Calculated properties

An O atom (bonded to 1 In, 2 Ga and 1 Zn; 3.56 Å from the defect) at interstitial H (charge +1; as a hydroxyl; nearest metals Ga at 2.4 Å, Ga at 2.5 Å, In at 2.6 Å, Ga at 2.7 Å and In at 3.0 Å) in amorphous multicomponent oxide with In, Ga and Zn cations in a mole ratio of 1:2:1 was studied in DFT (r2SCAN) (remark: not checked against measurements; a learned potential made the glass; without the cell's charged background, about 0.2 eV higher per unit of positive charge; with the core hole its sign may differ), where its O 1s XPS binding energy shift (initial-state approximation) referenced to the mean of all O sites in the defect-free film equals 0.30 eV and its initial-state oxygen 1s core-electron binding energy minus that of the same atom without the defect equals 0.21 eV.
Within DFT (r2SCAN), an O atom (bonded to 1 In and 3 Zn; 3.06 Å from the defect) at an O vacancy with one H 4.2 Å away (charge -1; as H on metal; the missing O was bonded to 4 Zn; the metals nearest to the vacant site are Zn at 1.5 Å, Zn at 1.7 Å, In at 2.1 Å, Zn at 2.7 Å and Zn at 3.3 Å) in amorphous multicomponent oxide with In, Ga and Zn cations in a mole ratio of 1:1:4 (remark: not checked against measurements; a learned potential made the glass; it may ionize in a larger cell; metals trap two of the electrons, and in HSE06 such forms are almost never as stable as charge +1; without the cell's charged background, about 0.2 eV higher per unit of positive charge; with the core hole its sign may differ) is found to have an O 1s XPS binding energy shift (initial-state approximation) referenced to the mean of all O sites in the defect-free film of -0.07 eV and an initial-state oxygen 1s core-electron binding energy minus that of the same atom without the defect of 0.16 eV.
Within DFT (r2SCAN), an O atom (bonded to 2 In and 1 Ga; 3.71 Å from the defect) at interstitial H (charge -1; as H on metal; nearest metals In at 1.9 Å, In at 1.9 Å, Ga at 2.3 Å, In at 3.2 Å and Ga at 3.3 Å) in amorphous In-Ga-O with In:Ga = 2:1 (remark: not checked against measurements; a learned potential made the glass; usually not the lowest form at this charge; without the cell's charged background, about 0.2 eV higher per unit of positive charge; with the core hole its sign may differ) is found to have an O 1s XPS binding energy shift (initial-state approximation) referenced to the mean of all O sites in the defect-free film of -0.56 eV and an initial-state oxygen 1s core-electron binding energy minus that of the same atom without the defect of 0.13 eV.
An O atom (bonded to 2 Ga and 1 Zn; 3.98 Å from the defect) at an O vacancy (charge +2; the missing O was bonded to 2 Ga and 1 Zn; nearest metals Zn at 2.2 Å, Ga at 2.4 Å, Ga at 2.9 Å, Zn at 3.3 Å and Ga at 3.3 Å) in amorphous Ga-Zn-O with Ga:Zn = 5:1 was studied in DFT (r2SCAN) (remark: not checked against measurements; a learned potential made the glass; includes a lasting rearrangement of the glass; without the cell's charged background, about 0.2 eV higher per unit of positive charge; with the core hole its sign may differ), where its O 1s XPS binding energy shift (initial-state approximation) referenced to the mean of all O sites in the defect-free film equals -0.49 eV and its initial-state oxygen 1s core-electron binding energy minus that of the same atom without the defect equals 0.02 eV.
Within DFT (r2SCAN), an O atom (bonded to 3 In and 1 Ga; 3.47 Å from the defect) at an O vacancy holding two H (charge +2; as one H on metal and a hydroxyl; the missing O was bonded to 4 In; nearest metals In at 2.2 Å, In at 2.2 Å, In at 2.2 Å, In at 2.7 Å and In at 3.8 Å) in amorphous In-Ga-O with In:Ga = 3:1 (remark: not checked against measurements; a learned potential made the glass; without the cell's charged background, about 0.2 eV higher per unit of positive charge; with the core hole its sign may differ) is found to have an O 1s XPS binding energy shift (initial-state approximation) referenced to the mean of all O sites in the defect-free film of 0.33 eV and an initial-state oxygen 1s core-electron binding energy minus that of the same atom without the defect of 0.10 eV.
Within DFT (r2SCAN), an O atom (bonded to 2 In and 2 Zn; 3.26 Å from the defect) at interstitial H (charge +1; as a hydroxyl; nearest metals Zn at 2.3 Å, Zn at 2.4 Å, In at 2.7 Å, Zn at 2.9 Å and In at 2.9 Å) in amorphous In-Zn-O with In:Zn = 2:1 (remark: not checked against measurements; a learned potential made the glass; without the cell's charged background, about 0.2 eV higher per unit of positive charge; with the core hole its sign may differ) is found to have an O 1s XPS binding energy shift (initial-state approximation) referenced to the mean of all O sites in the defect-free film of 0.20 eV and an initial-state oxygen 1s core-electron binding energy minus that of the same atom without the defect of 0.07 eV.
Within DFT (r2SCAN), an O atom (neighbours Zn at 1.91 Å (which has 4 O), Zn at 1.99 Å (4 O), In at 2.09 Å (5 O), Zn at 2.13 Å (6 O); 3.18 Å from the defect) at an O vacancy holding one H (charge +1; as H on metal; the missing O was bonded to 1 In and 3 Zn; nearest metals Zn at 2.0 Å, In at 2.2 Å, Zn at 2.3 Å, In at 3.0 Å and Zn at 3.1 Å) in amorphous In-Zn oxide (In:Zn = 1:1) (remark: not checked against measurements; a learned potential made the glass; includes a lasting rearrangement of the glass; without the cell's charged background, about 0.2 eV higher per unit of positive charge; with the core hole its sign may differ) is found to have an O 1s XPS binding energy shift (initial-state approximation) referenced to the mean of all O sites in the defect-free film of 0.00 eV and an initial-state oxygen 1s core-electron binding energy minus that of the same atom without the defect of 0.29 eV.
An O atom (bonded to 1 In and 3 Zn; 3.76 Å from the defect) at an O vacancy (charge +2; the missing O was bonded to 3 In and 1 Zn; nearest metals In at 2.3 Å, In at 2.4 Å, In at 2.7 Å, Zn at 2.8 Å and Zn at 3.2 Å) in amorphous In-Zn oxide (In:Zn = 1:5) was studied in DFT (r2SCAN) (remark: not checked against measurements; a learned potential made the glass; without the cell's charged background, about 0.2 eV higher per unit of positive charge; with the core hole its sign may differ), where its O 1s XPS binding energy shift (initial-state approximation) referenced to the mean of all O sites in the defect-free film equals 0.46 eV and its initial-state oxygen 1s core-electron binding energy minus that of the same atom without the defect equals -0.05 eV.
An O atom (bonded to 3 Ga; 2.86 Å from the defect) at an O vacancy holding one H (charge +1; as H on metal; the missing O was bonded to 1 Ga and 3 Zn; nearest metals Ga at 1.9 Å, Zn at 2.1 Å, Zn at 2.7 Å, Ga at 2.8 Å and Zn at 3.1 Å) in amorphous Ga-Zn oxide (Ga:Zn = 1:1) was studied in DFT (r2SCAN) (remark: not checked against measurements; a learned potential made the glass; without the cell's charged background, about 0.2 eV higher per unit of positive charge; with the core hole its sign may differ), where its O 1s XPS binding energy shift (initial-state approximation) referenced to the mean of all O sites in the defect-free film equals 0.79 eV and its initial-state oxygen 1s core-electron binding energy minus that of the same atom without the defect equals -0.01 eV.
Within DFT (r2SCAN), an O atom (bonded to 1 In, 1 Ga and 2 Zn; 1.61 Å from the defect) at interstitial H (charge +1; as a hydroxyl; nearest metals Zn at 2.3 Å, Zn at 2.4 Å, Ga at 2.4 Å, Ga at 2.5 Å and In at 3.0 Å) in amorphous In-Ga-Zn oxide (In:Ga:Zn = 2:3:1) (remark: not checked against measurements; a learned potential made the glass; without the cell's charged background, about 0.2 eV higher per unit of positive charge; with the core hole its sign may differ) is found to have an O 1s XPS binding energy shift (initial-state approximation) referenced to the mean of all O sites in the defect-free film of 0.17 eV and an initial-state oxygen 1s core-electron binding energy minus that of the same atom without the defect of -0.02 eV.
Within DFT (r2SCAN), an O atom (bonded to 1 In and 3 Zn; 3.11 Å from the defect) at an O vacancy holding one H (charge +1; as H on metal; the missing O was bonded to 1 In, 1 Ga and 1 Zn; nearest metals Zn at 1.9 Å, In at 2.2 Å, In at 3.0 Å, Zn at 3.1 Å and Zn at 3.1 Å) in amorphous multicomponent oxide with In, Ga and Zn cations in a mole ratio of 2:1:3 (remark: not checked against measurements; a learned potential made the glass; includes a lasting rearrangement of the glass; without the cell's charged background, about 0.2 eV higher per unit of positive charge; with the core hole its sign may differ) is found to have an O 1s XPS binding energy shift (initial-state approximation) referenced to the mean of all O sites in the defect-free film of 0.09 eV and an initial-state oxygen 1s core-electron binding energy minus that of the same atom without the defect of -0.08 eV.
An O atom (bonded to 2 In and 1 Zn; 3.66 Å from the defect) at an O vacancy with one H 3.9 Å away (charge +1; as H on metal; the missing O was bonded to 1 In and 3 Zn; the metals nearest to the vacant site are Zn at 2.0 Å, Zn at 2.1 Å, Zn at 2.4 Å, In at 2.5 Å and In at 3.0 Å) in amorphous In-Ga-Zn oxide (In:Ga:Zn = 3:1:1) was studied in DFT (r2SCAN) (remark: not checked against measurements; a learned potential made the glass; without the cell's charged background, about 0.2 eV higher per unit of positive charge; with the core hole its sign may differ), where its O 1s XPS binding energy shift (initial-state approximation) referenced to the mean of all O sites in the defect-free film equals -0.29 eV and its initial-state oxygen 1s core-electron binding energy minus that of the same atom without the defect equals 0.01 eV.
Within DFT (r2SCAN), an O atom (bonded to 2 Ga and 1 Zn; 2.65 Å from the defect) at an O vacancy holding two H (charge +2; as one H on metal and a hydroxyl; the missing O was bonded to 2 Ga and 2 Zn; nearest metals Ga at 1.9 Å, Zn at 1.9 Å, Ga at 2.4 Å, Zn at 2.5 Å and Zn at 3.3 Å) in amorphous Ga-Zn-O with Ga:Zn = 2:1 (remark: not checked against measurements; a learned potential made the glass; without the cell's charged background, about 0.2 eV higher per unit of positive charge; with the core hole its sign may differ) is found to have an O 1s XPS binding energy shift (initial-state approximation) referenced to the mean of all O sites in the defect-free film of -0.27 eV and an initial-state oxygen 1s core-electron binding energy minus that of the same atom without the defect of -0.03 eV.
An O atom (neighbours In at 2.03 Å (which has 5 O), In at 2.08 Å (3 O), In at 2.09 Å (5 O); 2.55 Å from the defect) at an O vacancy (charge 0; the missing O was bonded to 3 In; nearest metals In at 1.5 Å, In at 2.2 Å, In at 2.6 Å, In at 3.5 Å and Zn at 3.5 Å) in amorphous In-Ga-Zn oxide (In:Ga:Zn = 5:1:6) was studied in DFT (r2SCAN) (remark: not checked against measurements; a learned potential made the glass; includes a lasting rearrangement of the glass; with the core hole its sign may differ), where its O 1s XPS binding energy shift (initial-state approximation) referenced to the mean of all O sites in the defect-free film equals -0.18 eV and its initial-state oxygen 1s core-electron binding energy minus that of the same atom without the defect equals 0.50 eV.
Within DFT (r2SCAN), an O atom (bonded to 1 Ga and 2 Zn; 3.82 Å from the defect) at an O vacancy with one H 4.0 Å away (charge -1; as H on metal; the missing O was bonded to 1 Ga and 2 Zn; the metals nearest to the vacant site are Zn at 1.4 Å, Zn at 1.7 Å, Ga at 2.1 Å, Ga at 3.1 Å and Zn at 3.2 Å) in amorphous Ga-Zn-O with Ga:Zn = 1:2 (remark: not checked against measurements; a learned potential made the glass; metals trap two of the electrons, and in HSE06 such forms are almost never as stable as charge +1; without the cell's charged background, about 0.2 eV higher per unit of positive charge; with the core hole its sign may differ) is found to have an O 1s XPS binding energy shift (initial-state approximation) referenced to the mean of all O sites in the defect-free film of -0.23 eV and an initial-state oxygen 1s core-electron binding energy minus that of the same atom without the defect of -0.10 eV.
Within DFT (r2SCAN), an O atom (bonded to 1 In, 1 Ga and 1 Zn; 3.02 Å from the defect) at an O vacancy holding one H (charge -1; as H on metal; the missing O was bonded to 1 In, 1 Ga and 1 Zn; nearest metals Zn at 1.7 Å, In at 2.0 Å, Ga at 2.6 Å, Ga at 3.4 Å and Ga at 3.6 Å) in a-InGaZnO₄ obtained at a quenching rate of 3 K ps⁻¹ (remark: not checked against measurements; a learned potential made the glass; metals trap two of the electrons, and in HSE06 such forms are almost never as stable as charge +1; without the cell's charged background, about 0.2 eV higher per unit of positive charge; with the core hole its sign may differ) is found to have an O 1s XPS binding energy shift (initial-state approximation) referenced to the mean of all O sites in the defect-free film of -0.35 eV and an initial-state oxygen 1s core-electron binding energy minus that of the same atom without the defect of 0.04 eV.
An O atom (bonded to 2 In and 2 Ga; 2.49 Å from the defect) at interstitial H (charge +1; as a hydroxyl; nearest metals Ga at 2.3 Å, In at 2.6 Å, In at 2.6 Å, Ga at 2.7 Å and Ga at 2.7 Å) in amorphous In-Ga-O with In:Ga = 1:2 was studied in DFT (r2SCAN) (remark: not checked against measurements; a learned potential made the glass; without the cell's charged background, about 0.2 eV higher per unit of positive charge; with the core hole its sign may differ), where its O 1s XPS binding energy shift (initial-state approximation) referenced to the mean of all O sites in the defect-free film equals -0.17 eV and its initial-state oxygen 1s core-electron binding energy minus that of the same atom without the defect equals 0.01 eV.
Within DFT (r2SCAN), an O atom (bonded to 2 Ga; 3.28 Å from the defect) at an O vacancy holding one H (charge +1; as H on metal; the missing O was bonded to 2 In and 1 Ga; nearest metals In at 1.9 Å, In at 2.1 Å, Ga at 2.8 Å, Zn at 3.3 Å and Ga at 3.4 Å) in amorphous multicomponent oxide with In, Ga and Zn cations in a mole ratio of 1:3:2 (remark: not checked against measurements; a learned potential made the glass; without the cell's charged background, about 0.2 eV higher per unit of positive charge; with the core hole its sign may differ) is found to have an O 1s XPS binding energy shift (initial-state approximation) referenced to the mean of all O sites in the defect-free film of -0.46 eV and an initial-state oxygen 1s core-electron binding energy minus that of the same atom without the defect of -0.10 eV.
Within DFT (r2SCAN), an O atom (bonded to 3 Ga; 2.84 Å from the defect) at interstitial H (charge -1; as H on metal; nearest metals Ga at 1.6 Å, Ga at 1.8 Å, Ga at 3.3 Å, Ga at 3.3 Å and Ga at 3.4 Å) in amorphous Ga₂O₃ (remark: not checked against measurements; a learned potential made the glass; usually not the lowest form at this charge; without the cell's charged background, about 0.2 eV higher per unit of positive charge; with the core hole its sign may differ) is found to have an O 1s XPS binding energy shift (initial-state approximation) referenced to the mean of all O sites in the defect-free film of 0.11 eV and an initial-state oxygen 1s core-electron binding energy minus that of the same atom without the defect of 0.41 eV.
An O atom (bonded to 2 In and 2 Zn; 3.29 Å from the defect) at an O vacancy holding one H (charge -1; as H on metal; the missing O was bonded to 3 In and 1 Ga; nearest metals In at 2.0 Å, Ga at 2.1 Å, In at 2.2 Å, In at 2.2 Å and Zn at 3.3 Å) in amorphous multicomponent oxide with In, Ga and Zn cations in a mole ratio of 3:1:2 was studied in DFT (r2SCAN) (remark: not checked against measurements; a learned potential made the glass; it may ionize in a larger cell; metals trap two of the electrons, and in HSE06 such forms are almost never as stable as charge +1; without the cell's charged background, about 0.2 eV higher per unit of positive charge; with the core hole its sign may differ), where its O 1s XPS binding energy shift (initial-state approximation) referenced to the mean of all O sites in the defect-free film equals 0.18 eV and its initial-state oxygen 1s core-electron binding energy minus that of the same atom without the defect equals -0.34 eV.
An O atom (bonded to 2 In and 2 Ga; 3.28 Å from the defect) at interstitial H (charge -1; as a hydroxyl; nearest metals Ga at 2.3 Å, Ga at 2.6 Å, In at 2.6 Å, In at 2.9 Å and Ga at 3.1 Å) in amorphous In-Ga oxide (In:Ga = 1:1) was studied in DFT (r2SCAN) (remark: not checked against measurements; a learned potential made the glass; metals trap two of the electrons, and in HSE06 such forms are almost never as stable as charge +1; includes a lasting rearrangement of the glass; without the cell's charged background, about 0.2 eV higher per unit of positive charge; with the core hole its sign may differ), where its O 1s XPS binding energy shift (initial-state approximation) referenced to the mean of all O sites in the defect-free film equals -0.28 eV and its initial-state oxygen 1s core-electron binding energy minus that of the same atom without the defect equals 0.17 eV.
Within DFT (r2SCAN), an O atom (bonded to 2 In and 2 Zn; to 3 In and 2 Zn without the defect; 3.49 Å from the defect) at an O vacancy holding two H (charge +2; as one H on metal and a hydroxyl; the missing O was bonded to 2 In and 1 Ga; nearest metals In at 2.0 Å, In at 2.1 Å, Ga at 2.8 Å, Ga at 3.0 Å and Ga at 3.4 Å) in amorphous multicomponent oxide with In, Ga and Zn cations in a mole ratio of 3:2:1 (remark: not checked against measurements; a learned potential made the glass; without the cell's charged background, about 0.2 eV higher per unit of positive charge; with the core hole its sign may differ) is found to have an O 1s XPS binding energy shift (initial-state approximation) referenced to the mean of all O sites in the defect-free film of -0.64 eV and an initial-state oxygen 1s core-electron binding energy minus that of the same atom without the defect of -0.21 eV.
An O atom (bonded to 1 In, 2 Ga and 1 Zn; 2.41 Å from the defect) at an O vacancy holding one H (charge +1; as H on metal; the missing O was bonded to 1 In, 1 Ga and 1 Zn; nearest metals Ga at 2.1 Å, Zn at 2.1 Å, In at 2.7 Å, Ga at 2.7 Å and Zn at 3.1 Å) in amorphous multicomponent oxide with In, Ga and Zn cations in a mole ratio of 1:4:1 was studied in DFT (r2SCAN) (remark: not checked against measurements; a learned potential made the glass; without the cell's charged background, about 0.2 eV higher per unit of positive charge; with the core hole its sign may differ), where its O 1s XPS binding energy shift (initial-state approximation) referenced to the mean of all O sites in the defect-free film equals 0.24 eV and its initial-state oxygen 1s core-electron binding energy minus that of the same atom without the defect equals 0.28 eV.
An O atom (bonded to 4 In; 3.49 Å from the defect) at interstitial H (charge +1; as a hydroxyl; nearest metals Zn at 2.5 Å, Zn at 2.5 Å, In at 2.7 Å, In at 2.7 Å and In at 2.8 Å) in amorphous In-Zn-O with In:Zn = 5:1 was studied in DFT (r2SCAN) (remark: not checked against measurements; a learned potential made the glass; without the cell's charged background, about 0.2 eV higher per unit of positive charge; with the core hole its sign may differ), where its O 1s XPS binding energy shift (initial-state approximation) referenced to the mean of all O sites in the defect-free film equals 0.12 eV and its initial-state oxygen 1s core-electron binding energy minus that of the same atom without the defect equals -0.06 eV.
An O atom (bonded to 4 In; 2.75 Å from the defect) at an O vacancy (charge 0; the missing O was bonded to 4 In; nearest metals In at 1.6 Å, In at 1.9 Å, In at 2.0 Å, In at 2.7 Å and In at 3.6 Å) in amorphous multicomponent oxide with In, Ga and Zn cations in a mole ratio of 4:1:1 was studied in DFT (r2SCAN) (remark: not checked against measurements; a learned potential made the glass; with the core hole its sign may differ), where its O 1s XPS binding energy shift (initial-state approximation) referenced to the mean of all O sites in the defect-free film equals 0.21 eV and its initial-state oxygen 1s core-electron binding energy minus that of the same atom without the defect equals 0.02 eV.
Within DFT (r2SCAN), an O atom (bonded to 2 In and 2 Zn; 2.78 Å from the defect) at an O vacancy (charge 0; the missing O was bonded to 5 Zn; nearest metals Zn at 1.7 Å, Zn at 1.8 Å, Zn at 2.0 Å, Zn at 2.1 Å and Zn at 2.5 Å) in amorphous In-Zn oxide (In:Zn = 1:2) (remark: not checked against measurements; a learned potential made the glass; it may ionize in a larger cell; with the core hole its sign may differ) is found to have an O 1s XPS binding energy shift (initial-state approximation) referenced to the mean of all O sites in the defect-free film of -0.07 eV and an initial-state oxygen 1s core-electron binding energy minus that of the same atom without the defect of -0.15 eV.
An O atom (bonded to 4 Zn; 2.99 Å from the defect) at interstitial H (charge -1; as H on metal; nearest metals Zn at 1.6 Å, In at 1.9 Å, Zn at 2.7 Å, Zn at 3.0 Å and Zn at 3.1 Å) in amorphous In-Zn oxide (In:Zn = 1:3) was studied in DFT (r2SCAN) (remark: not checked against measurements; a learned potential made the glass; usually not the lowest form at this charge; without the cell's charged background, about 0.2 eV higher per unit of positive charge; with the core hole its sign may differ), where its O 1s XPS binding energy shift (initial-state approximation) referenced to the mean of all O sites in the defect-free film equals 0.12 eV and its initial-state oxygen 1s core-electron binding energy minus that of the same atom without the defect equals 0.11 eV.
Within DFT (r2SCAN), an O atom (bonded to 3 In and 1 Zn; 3.05 Å from the defect) at interstitial H (charge -1; as a hydroxyl; nearest metals Zn at 2.6 Å, Zn at 2.6 Å, In at 2.6 Å, In at 2.6 Å and Ga at 2.7 Å) in amorphous multicomponent oxide with In, Ga and Zn cations in a mole ratio of 5:1:3 (remark: not checked against measurements; a learned potential made the glass; metals trap two of the electrons, and in HSE06 such forms are almost never as stable as charge +1; includes a lasting rearrangement of the glass; without the cell's charged background, about 0.2 eV higher per unit of positive charge; with the core hole its sign may differ) is found to have an O 1s XPS binding energy shift (initial-state approximation) referenced to the mean of all O sites in the defect-free film of 0.25 eV and an initial-state oxygen 1s core-electron binding energy minus that of the same atom without the defect of -0.20 eV.